Calculated properties

formula & system & theory & remark & standard Gibbs energy change at 25 °C [kJ/mol] \\
\hline
aqueous conversion of [Ti(C2H5NO2)(OH)3(H2O)2]⁺ (distorted octahedral, singlet, ligand bound by 1 carboxyl O, protonated at amine N) to [TiO(C2H5NO2)(OH)(H2O)2]⁺ (square pyramidal, singlet, ligand bound by 1 carboxyl O, protonated at amine N) & balanced by liquid water; ligand, in any protonation state: glycinate & PBE0-D3(BJ)/SMD//B3LYP-D4 with no outer waters & not checked against measurements & 5.5 \\
aqueous conversion of [Ga(NH3)4(H2O)2]³⁺ (octahedral, singlet) to [Ga(NH3)4(H2O)]³⁺ (trigonal bipyramidal, singlet) & mass-balanced with liquid-phase water & r2SCAN-D4/SMD//B3LYP-D4 with no outer waters & not checked against measurements & 15.5 \\
aqueous conversion of C10H16N2O8 (singlet, protonated at amine N ×2 and carboxyl O ×2) to C10H16N2O8 (singlet, closed by a hydrogen bond from an acidic OH to another of its oxygens, protonated at amine N ×2 and carboxyl O ×2) & ligand, in any protonation state: ethylenediaminetetraacetate & ωB97M-V/SMD//B3LYP-D4 with 12 explicit outer waters and a learned potential's vibrations & not checked against measurements; unsure by about 10 kJ/mol & 19.0 \\
aqueous conversion of [Ga(C3H10N2)(H2O)4]³⁺ (octahedral, singlet, ligand bound by 2 amine N) to [Ga(C3H11N2)(OH)(H2O)4]³⁺ (octahedral, singlet, ligand bound by 1 amine N, protonated at amine N) & balanced by liquid water; ligand, in any protonation state: 1,3-diaminopropane & ωB97M-V/SMD//B3LYP-D4 with 12 explicit outer waters and a learned potential's vibrations & not checked against measurements; unsure by about 10 kJ/mol & 9.0 \\
aqueous conversion of [Ce(C6H5O2)(H2O)7]²⁺ (capped square antiprismatic, doublet, ligand bound by 1 phenolic O and 1 phenolic OH, protonated at coordinated phenolic O) to [Ce(C6H5O2)(H2O)8]²⁺ (tricapped trigonal prismatic, doublet, ligand bound by 1 phenolic O, protonated at phenolic O) & balanced by liquid water; ligand, in any protonation state: catecholate & ωB97M-V/SMD//B3LYP-D4 with no outer waters & not checked against measurements & 10.9 \\
the aqueous conversion of [Ce(NH3)(H2O)8]³⁺ (tricapped trigonal prismatic, doublet) to [Ce(NH3)(H2O)6]³⁺ (capped octahedral, doublet) & balanced by liquid water & PBE0-D3(BJ)/SMD//B3LYP-D4 with no outer waters & not checked against measurements & -1.7 \\
aqueous conversion of [Zr(C2H2O3)(OH)2(H2O)3] (distorted pentagonal bipyramidal, singlet, ligand bound by 1 alcohol O and 1 carboxyl O) to [Zr(C2H3O3)(OH)3(H2O)] (octahedral, singlet, ligand bound by 1 alcohol OH and 1 carboxyl O, protonated at coordinated alcohol O) & balanced by liquid water; ligand, in any protonation state: glycolate & PBE0-D3(BJ)/SMD//B3LYP-D4 with no outer waters & not checked against measurements & -15.4 \\
aqueous conversion of [Ga(C2H5O7P2)(OH)(H2O)2]⁻ (trigonal bipyramidal, singlet, ligand bound by 2 phosphoryl O, protonated at alcohol O and phosphoryl O) to [Ga(C2H6O7P2)(OH)2]⁻ (tetrahedral, singlet, ligand bound by 2 phosphoryl O, protonated at alcohol O and phosphoryl O ×2) & balanced by liquid water; ligand, in any protonation state: 1-hydroxyethane-1,1-diphosphonate & LC-ωPBE-D3(BJ)/SMD//B3LYP-D4 with no outer waters & not checked against measurements & -6.5 \\